Simulation summary

N2 Na1 Nb1 (R-3m, No. 166) was studied in LDA, where its hole mass (harmonic mean over directions) equals 0.312 m_e.